Formula, Space group, System, Functional, Remark, Result
Hf3Ru2Pd, -, "(101) film, about 12 Å thick ({310} on the underlying cubic axes), with Os for the outermost Ru", GGA-PBEsol, -, density of states N(E) averaged over approximately EF ± 0.2 eV 0.683 states/eV per atom
tetragonal yttrium bismuth selenide Y5Bi4Se, I4/m, "(100) surface, 9.7 Å thin film", HISS, doubtful, density of states N(E) averaged over approximately EF ± 0.2 eV 0.349 states/eV per atom
monoclinic Mg4Pt2Ga3 intermetallic, C2/m, "(110) surface, 8.1 Å thin film", r²SCAN, -, density of states N(E) averaged over approximately EF ± 0.2 eV 0.449 states/eV per atom
trigonal niobium tin sulfide NbSn2S6, P-31m, "2D sheet, 1L", HSE06+D3(BJ), -, density of states N(E) averaged over approximately EF ± 0.2 eV 0.179 states/eV per atom
copper antimonide Cu8Sb, -, "film with its surfaces parallel to the (110) planes, around 11 angstroms thick, outermost copper swapped out for silver", GGA-PBEsol, -, density of states N(E) averaged over approximately EF ± 0.2 eV 0.338 states/eV per atom
monoclinic Pd2Au2Ag3 intermetallic, C2/m, "(001) surface, 12.5 Å thin film", MS-B86bl, -, density of states N(E) averaged over approximately EF ± 0.2 eV 0.292 states/eV per atom
SrCaAu2Sn2, P-3m1, "(11-20) surface, 4.8 Å film", HSE12s, -, density of states N(E) averaged over approximately EF ± 0.2 eV 0.321 states/eV per atom
monoclinic titanium tungsten silicide TiWSi4, C2/m, "(001) surface, 14.1 Å thin film", r²SCAN, -, density of states N(E) averaged over approximately EF ± 0.2 eV 0.470 states/eV per atom
tetragonal Nb2Sn intermetallic, I4/mmm, "(001) surface, 9.1 Å thin film", HISS, -, density of states N(E) averaged over approximately EF ± 0.2 eV 0.696 states/eV per atom
HfTiMnRh, P4mm, -, r²SCAN+SOC, -, density of states N(E) averaged over approximately EF ± 0.2 eV 0.227 states/eV per atom
cubic metallic silver (Ag), Fm-3m, "(311) surface, 7.3 Å thin film", SCC-DFTB (tight binding), -, density of states N(E) averaged over approximately EF ± 0.2 eV 0.336 states/eV per atom
BaMgAg intermetallic, -, "film with its surfaces parallel to the (001) planes, around 9 Å in thickness, indices relative to the ordered structure's axes, outermost Ba exchanged for Ca", GGA-PBEsol, -, density of states N(E) averaged over approximately EF ± 0.2 eV 0.668 states/eV per atom
La2Ni2Ga, Cmmm, -, HSE, -, density of states N(E) averaged over approximately EF ± 0.2 eV 0.550 states/eV per atom
tetragonal FeRhCu2 intermetallic, I-4m2, -, GGA-PBEsol, -, density of states N(E) averaged over approximately EF ± 0.2 eV 0.651 states/eV per atom; mean Fermi speed 3.034 10⁵ m/s; spin polarization near the Fermi level -30.94 %; GH 73.06 GPa; aggregate Young's modulus Y (VRH) 194.9 GPa; elastic tensor component C11 243.3 GPa
monoclinic In2Au2Sn intermetallic, P21/m, -, r²SCAN+SOC, -, density of states N(E) averaged over approximately EF ± 0.2 eV 0.315 states/eV per atom
monoclinic BN2Sc, C2/m, "(001) surface, 14.6 Å thin film", rev-vdW-DF2, -, density of states N(E) averaged over approximately EF ± 0.2 eV 0.116 states/eV per atom